| Crystal | Case | Theory | Remark | Result |
|---|---|---|---|---|
| fcc Cu(001)/O (7 atoms/nm²)/fcc Cu(001) interface | bottom layer named first, in-plane close-packed directions parallel | DFT (r2SCAN) | this method missed its lab check; an idealized interface; the parted faces rebuild | W_sep at the weakest cut 1.55 J/m2 |
| reaction [Ga(H2O)6]³⁺ + C2H3N ⇌ [Ga(C2H3N)(H2O)5]³⁺ + H2O in aqueous solution | ligand, in any protonation state: acetonitrile | PBE0-D3(BJ)/SMD//B3LYP-D4 with 12 explicit outer waters | the same calculation in ωB97M-V/SMD missed its lab check; the method's mean absolute error on like measurements is 2.2 log units; a structure keeps a stray imaginary mode | log stability constant (log₁₀ K) at 25 °C -0.7 |